Simulation summary

According to r2SCAN+rVV10, CsYbBr₃ (cesium ytterbium bromide) (Pm3̄m) has a formation enthalpy of -2.2 eV/atom.

At the r2SCAN level, Li₂ZnSi (lithium zinc silicide) (P6₃/mmc) shows a formation enthalpy of -0.2 eV/atom.

At the optB86b-vdW level, Te₂Se (C2) shows a formation enthalpy of 0.0 eV/atom.

According to r2SCAN, SrAlSiH (P3m1) has a formation enthalpy of -0.5 eV/atom.